DFT results

compound, space group, theory, lattice thermal conductivity in its best direction at 300 K by the Boltzmann equation in r2SCAN [W/(m K)]
LaSiBO5 stillwellite, P31, r2SCAN, 5.30